| Compound | Symmetry | System | Functional | Lowest zone-center optical phonon frequency (negative if imaginary) [cm-1] |
|---|---|---|---|---|
| HgMg3S3Te | P3m1 | - | PET-MAD-S 1.6+D3(BJ) (machine-learned potential) | 30.17 |
| Ga1 Mn1 Sr1 | P4/nmm | - | DFT (PBEsol) | 76.43 |
| Al1 S2 Sc4 Se1 | P2/m | - | SevenNet-l3i5 (machine-learned potential) | 91.82 |
| Ca1 Cu4 In2 Sn1 | R-3m | - | DFT (PBEsol) | 39.48 |
| Au1 Cl4 Rb1 | P2₁/c | - | PET-OMAD-S+D3(BJ) (machine-learned potential) | 23.12 |
| Ag2 Mg1 Se3 Si1 Te1 | Cm | - | PET-OMat-S (machine-learned potential) | 32.89 |
| Al3 As2 In3 Sb4 | P3m1 | - | PET-OMat-S (machine-learned potential) | 25.19 |
| Sc2V2SiGe | I4mm | - | PET-OMat-S (machine-learned potential) | 141.6 |
| Zr4NiIrGe2Si2 | Cm | - | PET-OMat-S (machine-learned potential) | 92.60 |
| Mg2Cu | Fm-3m | on the lattice of Mg2Ni | EAM (force field) | 217.4 |
| C₈H₁₂ | C2/c | at 2 GPa | PET-MAD-S 1.6+D3(BJ) (machine-learned potential) | 79.03 |
| Nb4 Pd1 Pt5 | P4/mmm | - | DFT (PBEsol) | 44.97 |